## WSeO6 in P4/mmm, at 3 GPa
DFT-r2SCAN results
density of states at the Fermi level: 0.152 states/eV per atom

## Bi<sub>2</sub>TaNb<sub>3</sub>Ge<sub>4</sub>Sb<sub>2</sub> in No. 107
WC results
volume: 19.7 Å³/atom

## Ag<sub>2</sub>Bi in No. 191
DFT-PBEsol results
volume: 21.3 Å³/atom

## Fe<sub>3</sub>TeO<sub>6</sub> in No. 146
DFT-PBEsol results
density of states within about 0.2 eV of the Fermi level: 1.011 states/eV per atom
spin polarisation near the Fermi level: -25.92 %
largest spin moment on one atom: 3.682 μB

## Au<sub>3</sub>Ag<sub>4</sub>In<sub>5</sub> in No. 8
DFT-PBE results
density of states within about 0.4 eV of the Fermi level: 0.292 states/eV per atom

## Sn<sub>2</sub>GeSi in No. 115
DFT-PBEsol results
lattice constant a: 4.285 Å
lattice constant c: 6.042 Å
density: 5.062 g/cm³
mean distance to the nearest neighbour: 2.614 Å
shortest distance from Sn to its first shell of neighbours: 2.606 Å
longest distance from Sn to its first shell of neighbours: 2.637 Å

## Mg<sub>3</sub>NiO<sub>4</sub> in No. 221
DFT-PBEsol results
remark: not the ground state
density of states within about 0.2 eV of the Fermi level: 0.194 states/eV per atom
spin polarisation near the Fermi level: -4.08 %
shear modulus (Hill average): 116.1 GPa
Young's modulus (Hill average): 286.2 GPa
elastic constant C11: 323.1 GPa
elastic constant C12: 105.8 GPa

## Bi2SbAsSe3Te3, sheet, +1% biaxial strain in its plane
DFT-PBEsol results
remark: doubtful
hole mass (harmonic mean over directions): 0.484 m_e